DFT results

* Cu<sub>5</sub>Ni (P-3m1): r²SCAN (remark: the magnetic order is undecided) net magnetic moment 0.00 μB/atom
* AgZnInSe3 (Cm): r²SCAN net magnetic moment 0.00 μB/atom
* Heusler Ga<sub>2</sub>RhLi: r2SCAN+rVV10 net magnetic moment 0.00 μB/atom
* Na3AlP2 (Ibam): r2SCAN+rVV10 net magnetic moment 0.00 μB/atom
* Cr<sub>5</sub>W<sub>3</sub> (Amm2): r²SCAN net magnetic moment 0.01 μB/atom
* BaSrV4N8 (P-31m): r²SCAN net magnetic moment 0.00 μB/atom
* ReIn<sub>36</sub>Te<sub>17</sub>Se<sub>18</sub> (P3m1): r2SCAN+rVV10 net magnetic moment 0.00 μB/atom
* Ga<sub>12</sub>MgY<sub>4</sub> (Im-3m): r²SCAN net magnetic moment 0.00 μB/atom
* ZnBa<sub>3</sub>O<sub>4</sub> (I4/mcm): r2SCAN+rVV10 net magnetic moment 0.00 μB/atom
* Cs2NaAsBr6 (#225): r2SCAN+rVV10 net magnetic moment 0.00 μB/atom
* Sn<sub>3</sub>TeSe<sub>2</sub> (P-3m1): vdW-DF3-opt2 net magnetic moment 0.00 μB/atom
* GaY<sub>3</sub>O (Pnma): r²SCAN net magnetic moment 0.39 μB/atom
* InAu<sub>3</sub>Ca<sub>3</sub> (Pnma): PBEsol net magnetic moment 0.00 μB/atom
* OsEuNaH<sub>6</sub> (F-43m): r²SCAN net magnetic moment 0.67 μB/atom
* Ga<sub>2</sub>Ag<sub>6</sub>Ca (P4/mmm): r²SCAN net magnetic moment 0.00 μB/atom
* Ag8In8NTe15 (C2): r²SCAN net magnetic moment 0.00 μB/atom
* AlB2-type Zn<sub>2</sub>Sc: r²SCAN net magnetic moment 0.00 μB/atom
* GeTeCl2 (Pnna): r2SCAN+rVV10 net magnetic moment 0.00 μB/atom
* AgAuI4 (C2/c): r2SCAN+rVV10 net magnetic moment 0.00 μB/atom
* GaZnAg<sub>2</sub>F<sub>7</sub> (Imma): r²SCAN net magnetic moment 0.00 μB/atom
* ZnAgCeAs<sub>2</sub> (P3m1): r2SCAN+rVV10 net magnetic moment 0.00 μB/atom
* Ba2Ag12In7 (P-6): r²SCAN net magnetic moment 0.00 μB/atom
* YZn<sub>2</sub>FeTi<sub>2</sub>P<sub>6</sub>O<sub>24</sub> (R3): r2SCAN+U (remark: the magnetic order is undecided) net magnetic moment 0.14 μB/atom
* PbSnB<sub>2</sub>O<sub>6</sub> (R-3): HSE06 net magnetic moment 0.00 μB/atom
* Gd3WO6(BO3) (P63): r²SCAN (remark: the magnetic order is undecided) net magnetic moment 0.50 μB/atom
* PtHf<sub>6</sub>C<sub>4</sub> (Cmcm): r²SCAN net magnetic moment 0.00 μB/atom
* TiAs2 (Pnnm): r²SCAN net magnetic moment 0.00 μB/atom
* Pb<sub>3</sub>Zr<sub>5</sub>Ge (P6<sub>3</sub>/mcm): r²SCAN net magnetic moment 0.00 μB/atom
* Zr<sub>15</sub>PoO<sub>32</sub> (P1): r²SCAN net magnetic moment 0.00 μB/atom
* AlTiGe (Cmcm): r²SCAN net magnetic moment 0.00 μB/atom
* Nd2ZnSi3 (P6/mmm): r²SCAN (remark: 4f moments left out) net magnetic moment 0.00 μB/atom
* Ag32Zr7TiSe32 (I-42m): HSEsol net magnetic moment 0.00 μB/atom